Relaxed structures from a DFT study of a C dangling bond (backed by three Si) near the interface of SiO2 on the polar faces of 4H-SiC

They can include metastable forms and reference structures, such as a clean host or a free molecule. Learned potentials proposed many of the starting structures, and made any amorphous part.

A reaction's end (C91FH7O63Si120, charge +1, net moment 1 μB), relaxed in r2SCAN:
282
Lattice="11.0972 0 0 -0.4268 11.089 0 -0.8096 0.6209 25.9901" pbc="T T T"
C 5.069 2.136 0.33
F 5.055 0.56 0.363
C 4.083 4.642 0.433
C 3.163 7.583 0.616
C 7.947 1.031 0.7
C 1.891 2.346 0.735
C 0.975 5.275 0.715
C 6.199 6.799 0.667
C 8.284 9.021 0.685
C 10.855 0.096 0.753
C 10.023 3.036 0.776
C 7.125 3.957 0.75
C 9.21 6.074 0.81
C 0.172 8.259 0.788
C 2.289 10.496 0.769
C 5.354 9.596 1.023
Si 3.587 2.955 1.201
Si 2.748 5.826 1.152
Si 6.699 2.28 1.3
Si 5.771 5.106 1.265
Si 7.872 7.309 1.343
Si 4.889 7.906 1.344
Si 1.863 8.746 1.341
Si 7.046 10.284 1.279
Si 1.454 0.634 1.39
Si 0.608 3.554 1.377
Si 8.795 4.34 1.396
Si -0.213 6.565 1.435
Si 9.985 9.482 1.366
Si 9.633 1.348 1.481
Si 3.944 10.609 1.506
C 3.627 2.871 3.126
C 2.755 5.807 3.112
C 6.59 2.134 3.182
C 5.734 5.081 3.17
C 7.879 7.3 3.224
C 4.877 8.007 3.24
C 1.905 8.768 3.228
C 10.005 9.498 3.248
C 7.044 10.286 3.199
C 1.467 0.643 3.257
C 9.601 1.365 3.315
C 0.623 3.582 3.252
C 8.748 4.338 3.26
C -0.218 6.547 3.285
C 4.03 11.004 3.264
Si 6.19 0.408 3.847
Si 5.314 3.364 3.825
Si 2.34 4.097 3.817
Si 7.444 5.573 3.849
Si 4.448 6.285 3.839
Si 6.596 8.539 3.844
Si 3.172 1.163 3.852
Si 0.207 1.873 3.92
Si 8.305 2.614 3.88
Si 10.453 4.821 3.898
Si 1.498 7.034 3.857
Si 9.585 7.782 3.889
Si 3.602 9.234 3.904
Si 0.618 9.998 3.884
Si 8.738 10.729 3.902
C 6.173 0.4 5.736
C 3.187 1.153 5.748
C 5.316 3.356 5.725
C 2.347 4.099 5.725
C 7.444 5.575 5.738
C 4.456 6.31 5.733
C 1.498 7.047 5.747
C 6.592 8.543 5.736
C 0.201 1.875 5.789
C 8.296 2.61 5.757
C 10.448 4.827 5.769
C 9.588 7.786 5.767
C 3.61 9.275 5.772
C 0.626 10.006 5.772
C 8.73 10.734 5.776
Si 1.483 0.648 6.407
Si 9.58 1.375 6.39
Si 6.588 2.118 6.377
Si 3.617 2.872 6.388
Si 0.643 3.606 6.386
Si 8.73 4.341 6.374
Si 5.735 5.084 6.366
Si 2.764 5.817 6.392
Si -0.214 6.556 6.38
Si 7.868 7.306 6.369
Si 4.892 8.036 6.384
Si 1.905 8.772 6.403
Si 10.013 9.51 6.406
Si 7.019 10.258 6.397
Si 4.042 11.009 6.392
C 8.734 4.341 8.247
C 5.731 5.093 8.244
C 7.865 7.316 8.24
C 1.483 0.654 8.29
C 9.579 1.377 8.257
C 6.584 2.111 8.256
C 3.618 2.869 8.282
C 0.648 3.612 8.259
C 2.761 5.823 8.283
C -0.21 6.566 8.25
C 4.889 8.045 8.27
C 1.909 8.78 8.284
C 10.014 9.519 8.284
C 7.016 10.265 8.284
C 4.038 11.005 8.283
Si 6.997 3.842 8.846
Si 9.165 6.099 8.837
Si 7.876 0.903 8.922
Si 4.886 1.637 8.945
Si 1.913 2.386 8.932
Si 10.042 3.092 8.858
Si 4.037 4.592 8.926
Si 1.055 5.331 8.922
Si 6.168 6.814 8.899
Si 3.191 7.549 8.928
Si 0.199 8.285 8.914
Si 8.298 9.031 8.912
Si 5.312 9.768 8.929
Si 2.334 10.508 8.923
Si -0.661 11.252 8.916
C 10.053 3.085 10.716
C 6.988 3.837 10.694
C 9.164 6.109 10.683
C 7.88 0.912 10.829
C 1.911 2.399 10.835
C 4.041 4.598 10.829
C 1.053 5.332 10.828
C 6.169 6.818 10.792
C 3.195 7.557 10.829
C 0.195 8.284 10.8
C 8.297 9.035 10.805
C 5.311 9.773 10.83
C 2.33 10.513 10.809
C -0.665 11.264 10.804
C 4.883 1.64 10.871
Si 8.735 4.344 11.117
Si 1.475 0.665 11.422
Si 5.774 5.082 11.403
Si -0.256 6.551 11.414
Si 7.884 7.289 11.405
Si 1.899 8.789 11.434
Si 10.016 9.533 11.411
Si 9.589 1.417 11.463
Si 6.608 2.153 11.463
Si 3.604 2.891 11.512
Si 0.606 3.612 11.47
Si 2.766 5.833 11.468
Si 4.904 8.05 11.477
Si 7.021 10.271 11.454
Si 4.025 10.988 11.491
C 8.741 4.332 12.84
C 1.478 0.671 13.277
C 5.817 5.074 13.282
C -0.284 6.528 13.316
C 7.902 7.265 13.301
C 1.88 8.79 13.307
C 10.018 9.553 13.279
C 7.02 10.276 13.341
C 9.586 1.448 13.437
C 6.621 2.171 13.394
C 0.567 3.619 13.422
C 2.785 5.852 13.371
C 4.921 8.049 13.417
C 4.022 10.974 13.411
C 3.585 2.914 13.472
Si 7.638 5.431 13.816
Si 8.357 2.873 13.897
Si 10.197 4.786 13.87
Si 4.555 6.293 13.937
Si 1.423 7.066 13.914
Si 9.596 7.811 13.87
Si 0.62 10.04 13.905
Si 8.731 10.776 13.94
Si 6.169 0.425 13.984
Si 3.166 1.141 13.975
Si 0.227 1.868 14.007
Si 5.349 3.407 13.978
Si 6.663 8.523 13.982
Si 3.558 9.211 14.047
Si 2.249 4.19 14.059
C 8.72 4.4 15.165
H 1.265 7.141 15.361
O 9.536 7.953 15.5
O 6.048 0.45 15.601
O 2.962 1.028 15.606
O 5.511 3.622 15.61
O 4.79 6.161 15.567
O 6.988 8.573 15.614
O 0.676 10.214 15.552
O 8.736 10.532 15.572
O 0.429 1.659 15.669
O 1.997 4.482 15.675
O 3.333 8.943 15.665
Si 8.486 9.023 16.146
Si 1.536 0.55 16.237
H 8.7 4.443 16.25
Si 5.186 4.913 16.536
H 10.396 1.755 17.13
Si 2.402 5.138 17.112
O 2.452 6.755 17.112
Si 3.083 8.254 17.129
Si 6.209 0.778 17.162
O 7.438 1.815 17.322
O 3.881 4.567 17.428
O 6.278 5.293 17.66
O 8.755 9.002 17.714
O 1.661 0.437 17.84
O 4.875 1.491 17.77
O 4.541 8.202 17.812
O 6.067 10.439 17.892
O 10 1.553 17.99
O 2.093 9.12 18.076
O 1.498 4.592 18.34
Si 8.591 2.203 18.388
O 8.73 3.825 18.5
O 8.963 6.529 18.699
Si 5.577 9.093 18.658
Si 8.391 8.028 18.947
Si 1.49 10.344 18.948
O 6.78 8.091 19.055
Si 4.565 2.25 19.174
Si 5.892 5.068 19.26
O 3.01 2.653 19.352
O 5.51 3.51 19.439
Si 8.709 5.122 19.472
Si 1.888 3.756 19.685
H 4.837 5.96 19.729
O 0.075 10.035 19.654
O 8.125 1.548 19.797
O 4.868 9.573 20.019
O 7.239 5.274 20.136
O 0.546 3.039 20.249
O 2.516 10.69 20.18
O 4.983 1.188 20.315
O 9.035 8.642 20.285
O 9.808 4.916 20.634
Si 4.066 10.79 20.687
Si 10.076 9.758 20.802
O 2.407 4.766 20.883
Si 8.669 1.237 21.276
Si -0.517 3.665 21.312
O 9.263 11.072 21.271
O 0.977 6.827 21.709
O 9.517 2.543 21.758
Si 1.603 5.392 22.148
O -0.293 9.134 22.11
O 7.38 0.938 22.236
O 4.514 10.711 22.254
O 0.397 4.331 22.51
Si 0.146 7.74 22.755
Si 5.625 11.581 23.065
O 9.945 6.859 23.218
O 2.447 5.794 23.49
O 5.263 1.756 23.69
O 3.851 3.857 23.769
O 1.096 8.046 24.044
O 8.841 4.472 24.093
O 6.655 8.313 24.249
O 9.819 2.053 24.324
O 5.1 5.991 24.26
O 3.928 8.153 24.272
O 8.68 10.427 24.315
O 2.656 1.62 24.385
Si 4.051 2.448 24.439
O 2.485 10.154 24.385
O 6.095 10.746 24.375
O 0.039 11.244 24.354
Si 3.628 5.284 24.471
Si 9.585 5.901 24.457
Si 5.338 7.517 24.79
Si 2.446 8.577 24.756
Si 7.278 9.736 24.825
Si 1.547 11.334 24.905
Si 9.653 11.634 24.874
Si 8.823 3.129 25.029
O 7.476 2.122 25.301
O -0.099 5.681 25.276
O 8.522 6.756 25.349
H 0.975 2.981 25.633
H 6.347 4.574 25.646
H -0.649 8.829 25.683

A reaction's end (C91FH7O63Si120, charge +1, net moment 1 μB), relaxed in r2SCAN:
282
Lattice="11.0972 0 0 -0.4268 11.089 0 -0.8096 0.6209 25.9901" pbc="T T T"
C 4.056 4.641 0.503
C 1.786 10.405 0.472
F 3.354 10.453 0.523
C 3.162 7.672 0.595
C 10.824 0.095 0.68
C 7.979 1.062 0.737
C 4.992 1.68 0.652
C 1.904 2.388 0.739
C 0.964 5.302 0.707
C 6.149 6.868 0.679
C 8.322 8.998 0.678
C 10.02 3.061 0.774
C 7.045 3.919 0.766
C 9.157 6.053 0.812
C 0.103 8.197 0.782
C 5.517 9.797 1.003
Si 3.638 2.912 1.248
Si 2.751 5.866 1.152
Si 1.382 0.712 1.35
Si 5.736 5.142 1.287
Si 7.848 7.316 1.349
Si 4.893 8.09 1.325
Si 1.768 8.708 1.308
Si 9.991 9.475 1.347
Si 7.194 10.323 1.286
Si 6.65 2.227 1.352
Si 0.613 3.589 1.373
Si 8.741 4.324 1.39
Si -0.265 6.534 1.445
Si 4.903 0.082 1.509
Si 9.647 1.382 1.481
C 2.756 5.856 3.109
C 1.484 0.67 3.222
C 6.615 2.164 3.236
C 3.633 2.91 3.16
C 0.631 3.616 3.25
C 5.737 5.119 3.187
C 7.879 7.326 3.228
C 4.888 8.075 3.214
C 1.905 8.819 3.187
C 10.016 9.526 3.233
C 7.081 10.325 3.219
C 9.626 1.392 3.316
C 8.746 4.364 3.259
C -0.218 6.57 3.289
C 4.06 11.058 3.264
Si 5.324 3.4 3.85
Si 2.349 4.14 3.819
Si 4.455 6.343 3.824
Si 1.501 7.076 3.845
Si 6.607 8.577 3.844
Si 3.615 9.302 3.847
Si 6.228 0.448 3.907
Si 3.19 1.202 3.852
Si 0.227 1.907 3.916
Si 8.323 2.643 3.895
Si 10.454 4.846 3.899
Si 7.446 5.601 3.857
Si 9.589 7.809 3.885
Si 0.626 10.031 3.866
Si 8.766 10.76 3.914
C 3.192 1.18 5.748
C 5.325 3.386 5.743
C 2.354 4.134 5.727
C 7.452 5.601 5.744
C 4.463 6.348 5.723
C 1.504 7.083 5.736
C 6.601 8.572 5.737
C 3.614 9.311 5.74
C 6.188 0.425 5.771
C 0.216 1.902 5.785
C 8.313 2.636 5.769
C 10.454 4.853 5.77
C 9.594 7.815 5.764
C 0.634 10.037 5.758
C 8.746 10.762 5.784
Si 1.492 0.673 6.406
Si 9.596 1.402 6.397
Si 6.601 2.15 6.393
Si 3.623 2.901 6.39
Si 0.652 3.635 6.387
Si 8.739 4.368 6.381
Si 5.74 5.118 6.368
Si 2.772 5.852 6.385
Si -0.207 6.585 6.374
Si 7.876 7.333 6.37
Si 4.893 8.073 6.372
Si 1.917 8.805 6.389
Si 10.027 9.535 6.406
Si 7.035 10.28 6.41
Si 4.044 11.031 6.393
C 5.736 5.118 8.246
C -0.203 6.588 8.246
C 7.872 7.339 8.24
C 1.489 0.675 8.29
C 9.589 1.398 8.262
C 6.593 2.135 8.266
C 3.623 2.891 8.284
C 0.654 3.633 8.26
C 8.74 4.364 8.252
C 2.767 5.848 8.278
C 4.894 8.071 8.263
C 1.917 8.803 8.275
C 10.024 9.54 8.284
C 7.027 10.286 8.292
C 4.043 11.027 8.284
Si 9.172 6.12 8.837
Si 7.886 0.924 8.928
Si 4.892 1.658 8.947
Si 1.919 2.406 8.933
Si 10.049 3.114 8.862
Si 7.002 3.866 8.851
Si 4.042 4.615 8.925
Si 1.062 5.352 8.919
Si 6.173 6.838 8.897
Si 3.197 7.572 8.923
Si 0.208 8.306 8.91
Si 8.308 9.051 8.915
Si 5.318 9.79 8.93
Si 2.34 10.528 8.922
Si -0.653 11.272 8.918
C 10.058 3.1 10.72
C 6.992 3.854 10.698
C 9.169 6.124 10.683
C 7.886 0.927 10.834
C 1.914 2.413 10.835
C 4.045 4.614 10.829
C 1.058 5.347 10.825
C 6.173 6.835 10.792
C 3.2 7.572 10.826
C 0.201 8.3 10.797
C 8.304 9.049 10.805
C 5.316 9.788 10.831
C 2.333 10.528 10.807
C -0.66 11.279 10.806
C 4.887 1.654 10.872
Si 8.739 4.359 11.12
Si 1.479 0.679 11.423
Si 5.777 5.097 11.405
Si -0.25 6.565 11.412
Si 7.889 7.303 11.404
Si 1.903 8.803 11.432
Si 10.021 9.547 11.412
Si 9.594 1.43 11.469
Si 6.612 2.168 11.466
Si 3.607 2.905 11.512
Si 0.61 3.626 11.47
Si 2.771 5.848 11.468
Si 4.908 8.064 11.477
Si 7.027 10.283 11.455
Si 4.027 11.001 11.49
C 8.743 4.341 12.842
C 1.481 0.68 13.278
C 5.82 5.082 13.285
C -0.28 6.536 13.311
C 7.905 7.273 13.298
C 1.883 8.799 13.304
C 10.021 9.561 13.279
C 7.025 10.281 13.342
C 9.588 1.454 13.445
C 6.623 2.177 13.397
C 0.569 3.627 13.421
C 2.787 5.861 13.372
C 4.923 8.056 13.418
C 4.022 10.981 13.408
C 3.587 2.922 13.471
Si 7.641 5.44 13.818
Si 8.36 2.881 13.901
Si 10.2 4.795 13.87
Si 4.557 6.299 13.942
Si 1.425 7.075 13.912
Si 9.601 7.818 13.865
Si 0.623 10.047 13.902
Si 8.733 10.779 13.949
Si 6.169 0.427 13.978
Si 3.167 1.149 13.977
Si 0.229 1.876 14.012
Si 5.351 3.413 13.978
Si 6.666 8.528 13.98
Si 3.56 9.216 14.048
Si 2.25 4.196 14.057
C 8.723 4.41 15.168
H 1.264 7.15 15.358
O 9.543 7.949 15.496
O 0.677 10.214 15.547
O 6.038 0.424 15.592
O 2.961 1.032 15.608
O 5.508 3.619 15.611
O 4.788 6.158 15.572
O 6.991 8.564 15.613
O 8.737 10.52 15.582
O 0.428 1.659 15.674
O 1.991 4.476 15.672
O 3.328 8.934 15.664
Si 1.535 0.548 16.238
Si 8.489 9.008 16.151
H 8.704 4.449 16.254
Si 5.179 4.906 16.54
Si 2.391 5.121 17.115
O 2.432 6.738 17.112
Si 3.073 8.233 17.123
Si 6.207 0.726 17.156
H 10.381 1.707 17.15
O 7.429 1.77 17.312
O 3.872 4.557 17.427
O 6.267 5.269 17.674
O 8.754 8.947 17.719
O 4.872 1.418 17.779
O 4.534 8.159 17.799
O 1.223 11.503 17.839
O 6.082 10.382 17.865
O 9.981 1.478 18.001
O 2.083 9.097 18.071
O 1.49 4.562 18.339
Si 8.571 2.124 18.4
O 8.705 3.744 18.529
Si 5.577 9.047 18.64
O 8.938 6.452 18.691
Si 8.387 7.959 18.941
Si 1.468 10.315 18.944
O 6.776 8.046 19.056
Si 4.547 2.192 19.17
O 2.983 2.58 19.297
Si 5.87 5.021 19.267
O 5.481 3.462 19.427
Si 8.685 5.054 19.485
O 0.049 10.014 19.647
Si 1.867 3.677 19.659
H 4.817 5.911 19.745
O 8.083 1.428 19.786
O 4.852 9.544 19.984
O 7.217 5.214 20.149
O 0.512 2.967 20.2
O 2.491 10.645 20.183
O 4.947 1.149 20.335
O 9.058 8.54 20.281
O 9.785 4.845 20.646
Si 4.044 10.739 20.678
Si 10.074 9.676 20.805
O 2.409 4.624 20.894
Si 8.62 1.132 21.273
Si -0.545 3.568 21.285
O 9.203 10.951 21.292
O 9.488 2.439 21.711
O 1.015 6.673 21.746
O -0.232 9.028 22.073
Si 1.609 5.221 22.174
O 4.494 10.615 22.238
O 7.325 0.881 22.25
O 0.371 4.187 22.502
Si 0.165 7.625 22.737
Si 5.576 11.485 23.084
O 9.921 6.812 23.19
O 2.481 5.495 23.517
O 5.151 1.556 23.798
O -0.183 11.351 23.967
O 8.75 4.513 24.112
O 1.104 7.865 24.052
O 4.047 3.681 24.248
O 2.229 10.105 24.182
O 9.679 2.095 24.283
O 5.023 6.003 24.294
O 3.908 8.236 24.261
O 6.639 8.251 24.251
O 8.614 10.4 24.275
O 2.549 1.563 24.425
O 6.065 10.66 24.389
Si 9.551 5.909 24.464
Si 3.638 5.171 24.599
Si 1.265 11.3 24.613
Si 4.034 2.176 24.744
Si 2.394 8.579 24.713
Si 5.281 7.527 24.796
Si 7.256 9.67 24.825
Si 9.531 11.666 24.766
Si 8.742 3.174 25.04
O 7.402 2.172 25.333
O -0.133 5.663 25.276
O 8.534 6.809 25.363
H 1.014 3.04 25.635
H 6.259 4.521 25.662
H -0.719 8.772 25.678

A reaction's end (C91FH7O63Si120, charge +1, net moment 1 μB), relaxed in r2SCAN:
282
Lattice="11.0972 0 0 -0.4268 11.089 0 -0.8096 0.6209 25.9901" pbc="T T T"
C 4.104 4.673 0.445
C 6.6 6.448 0.429
C 4.916 1.709 0.624
C 3.132 7.66 0.639
F 5.823 7.796 0.599
C 10.85 0.086 0.741
C 7.986 1.016 0.695
C 1.898 2.383 0.739
C 7.098 3.835 0.738
C 1.05 5.289 0.721
C 8.262 8.964 0.656
C 10.057 3.019 0.771
C 9.329 5.983 0.806
C 0.17 8.275 0.787
C 2.301 10.574 0.756
C 5.238 10.006 0.987
Si 3.621 2.941 1.208
Si 2.799 5.862 1.174
Si 7.04 10.315 1.236
Si 6.614 2.142 1.323
Si 5.769 5.015 1.275
Si 8.053 7.225 1.333
Si 1.839 8.849 1.345
Si 4.386 0.099 1.378
Si 1.444 0.669 1.366
Si 0.634 3.575 1.38
Si 8.797 4.27 1.381
Si -0.137 6.557 1.435
Si 9.97 9.484 1.358
Si 9.646 1.343 1.48
Si 4.566 8.406 1.49
C 3.616 2.917 3.145
C 2.758 5.848 3.119
C 1.459 0.676 3.249
C 6.598 2.146 3.21
C 8.747 4.341 3.248
C 5.738 5.113 3.162
C 7.877 7.299 3.197
C 4.855 8.086 3.249
C 1.894 8.816 3.231
C 9.992 9.514 3.241
C 7.037 10.308 3.174
C 9.603 1.38 3.315
C 0.625 3.61 3.255
C -0.21 6.567 3.283
C 4.009 11.069 3.265
Si 5.309 3.38 3.833
Si 2.34 4.132 3.825
Si 7.45 5.579 3.842
Si 4.444 6.33 3.822
Si 6.604 8.574 3.818
Si 6.168 0.431 3.857
Si 3.161 1.207 3.871
Si 0.204 1.899 3.919
Si 8.302 2.622 3.884
Si 10.452 4.839 3.892
Si 1.5 7.077 3.86
Si 9.589 7.799 3.883
Si 3.571 9.346 3.913
Si 0.604 10.037 3.881
Si 8.728 10.748 3.894
C 6.168 0.417 5.746
C 5.313 3.381 5.73
C 2.342 4.131 5.731
C 7.443 5.592 5.73
C 4.457 6.342 5.718
C 1.496 7.078 5.747
C 6.592 8.562 5.716
C 3.174 1.185 5.765
C 0.196 1.9 5.79
C 8.295 2.629 5.761
C 10.443 4.85 5.765
C 9.583 7.806 5.76
C 3.6 9.313 5.778
C 0.616 10.034 5.771
C 8.722 10.754 5.771
Si 1.473 0.674 6.413
Si 9.576 1.395 6.39
Si 6.586 2.138 6.379
Si 3.611 2.901 6.394
Si 0.638 3.63 6.387
Si 8.728 4.358 6.373
Si 5.732 5.109 6.361
Si 2.763 5.846 6.388
Si -0.217 6.578 6.376
Si 7.864 7.324 6.361
Si 4.887 8.067 6.373
Si 1.897 8.802 6.404
Si 10.006 9.532 6.403
Si 7.014 10.277 6.394
Si 4.034 11.04 6.403
C 8.729 4.359 8.245
C 5.726 5.114 8.24
C -0.214 6.585 8.247
C 7.86 7.334 8.233
C 1.475 0.674 8.295
C 9.574 1.393 8.258
C 6.579 2.13 8.258
C 3.613 2.891 8.287
C 0.642 3.631 8.26
C 2.759 5.846 8.28
C 4.886 8.067 8.262
C 1.902 8.801 8.285
C 10.008 9.537 8.282
C 7.011 10.281 8.282
C 4.032 11.027 8.291
Si 6.991 3.861 8.844
Si 9.16 6.116 8.834
Si 7.871 0.92 8.922
Si 4.881 1.658 8.949
Si 1.908 2.406 8.934
Si 10.037 3.109 8.858
Si 4.033 4.613 8.926
Si 1.051 5.35 8.919
Si 6.163 6.833 8.895
Si 3.187 7.57 8.925
Si 0.193 8.304 8.913
Si 8.293 9.048 8.91
Si 5.307 9.788 8.929
Si 2.328 10.528 8.927
Si -0.668 11.269 8.918
C 10.047 3.098 10.717
C 6.982 3.851 10.693
C 9.159 6.122 10.68
C 7.874 0.925 10.83
C 1.905 2.413 10.836
C 4.036 4.614 10.829
C 1.048 5.347 10.825
C 6.163 6.833 10.79
C 3.19 7.572 10.827
C 0.19 8.299 10.799
C 8.292 9.048 10.803
C 5.306 9.787 10.83
C 2.324 10.528 10.811
C -0.672 11.277 10.806
C 4.877 1.654 10.874
Si 8.729 4.358 11.117
Si 1.468 0.679 11.423
Si 5.769 5.096 11.403
Si -0.261 6.564 11.412
Si 7.878 7.302 11.402
Si 1.893 8.803 11.434
Si 10.009 9.546 11.412
Si 9.583 1.429 11.466
Si 6.603 2.167 11.464
Si 3.598 2.905 11.512
Si 0.6 3.625 11.468
Si 2.761 5.848 11.466
Si 4.899 8.063 11.476
Si 7.017 10.282 11.454
Si 4.019 11.001 11.492
C 8.734 4.342 12.84
C 1.472 0.681 13.278
C 5.811 5.083 13.283
C -0.29 6.537 13.312
C 7.897 7.274 13.298
C 1.875 8.799 13.307
C 10.012 9.562 13.28
C 7.016 10.282 13.341
C 9.579 1.455 13.442
C 6.615 2.179 13.396
C 0.56 3.628 13.419
C 2.779 5.862 13.369
C 4.915 8.057 13.418
C 4.016 10.982 13.413
C 3.579 2.924 13.47
Si 7.632 5.441 13.816
Si 8.351 2.882 13.899
Si 10.191 4.795 13.869
Si 4.549 6.301 13.939
Si 1.417 7.075 13.912
Si 9.592 7.818 13.867
Si 0.614 10.048 13.903
Si 8.725 10.78 13.948
Si 6.164 0.43 13.981
Si 3.159 1.15 13.976
Si 0.22 1.877 14.01
Si 5.343 3.415 13.978
Si 6.658 8.529 13.981
Si 2.242 4.198 14.052
Si 3.553 9.217 14.051
C 8.715 4.409 15.166
H 1.258 7.149 15.359
O 9.532 7.952 15.498
O 0.67 10.217 15.549
O 6.048 0.436 15.597
O 2.953 1.035 15.608
O 5.503 3.624 15.61
O 4.781 6.163 15.569
O 6.982 8.568 15.614
O 8.729 10.524 15.581
O 0.421 1.663 15.671
O 1.986 4.484 15.666
O 3.328 8.938 15.668
Si 1.527 0.552 16.238
Si 8.48 9.013 16.152
H 8.695 4.449 16.252
Si 5.173 4.912 16.538
H 10.377 1.732 17.138
Si 2.386 5.13 17.107
O 2.433 6.747 17.115
Si 3.074 8.242 17.13
Si 6.205 0.743 17.162
O 7.427 1.783 17.338
O 3.865 4.563 17.423
O 6.261 5.283 17.67
O 8.746 8.963 17.721
O 4.866 1.442 17.768
O 4.53 8.177 17.818
O 1.22 11.512 17.839
O 6.068 10.401 17.881
O 9.988 1.51 17.996
O 2.082 9.109 18.076
O 1.474 4.563 18.319
Si 8.578 2.146 18.412
O 8.704 3.768 18.538
O 8.936 6.481 18.712
Si 5.571 9.066 18.661
Si 1.475 10.331 18.948
Si 8.386 7.989 18.956
O 6.774 8.07 19.075
Si 4.54 2.212 19.161
O 2.972 2.585 19.289
Si 5.862 5.042 19.264
O 5.465 3.487 19.425
Si 8.679 5.077 19.494
Si 1.858 3.688 19.642
H 4.812 5.939 19.737
O 0.058 10.027 19.655
O 8.118 1.454 19.809
O 4.858 9.561 20.014
O 0.503 2.992 20.203
O 7.206 5.234 20.15
O 2.5 10.667 20.182
O 4.958 1.172 20.321
O 9.054 8.584 20.293
O 9.775 4.871 20.659
Si 4.05 10.771 20.689
Si 10.09 9.702 20.82
O 2.417 4.654 20.852
Si 8.649 1.16 21.299
Si -0.54 3.602 21.297
O 9.246 10.991 21.323
O 9.499 2.476 21.749
O 1.051 6.727 21.712
Si 1.631 5.267 22.129
O -0.217 9.057 22.088
O 7.351 0.892 22.265
O 4.492 10.675 22.254
O 0.397 4.242 22.487
Si 0.233 7.667 22.742
Si 5.604 11.505 23.106
O 10.016 6.818 23.216
O 2.515 5.562 23.46
O 5.248 1.587 23.875
O 5.144 5.829 24.027
O 1.217 7.936 24.021
O 8.909 4.439 24.088
O 6.747 8.233 24.073
O 3.97 3.657 24.153
O 9.86 2.014 24.311
O 8.687 10.387 24.297
O 0.025 11.118 24.344
O 2.613 1.527 24.351
O 4.012 8.001 24.358
O 2.517 10.092 24.39
O 6.092 10.609 24.367
Si 3.684 5.168 24.495
Si 9.654 5.863 24.455
Si 5.498 7.309 24.553
Si 4.045 2.188 24.732
Si 2.524 8.526 24.764
Si 7.31 9.644 24.775
Si 1.529 11.258 24.899
Si 9.662 11.59 24.863
Si 8.87 3.094 25.024
O 7.518 2.102 25.299
O -0.037 5.673 25.287
O 8.574 6.714 25.343
H 0.996 3.016 25.635
H 6.306 4.434 25.632
H -0.639 8.845 25.682
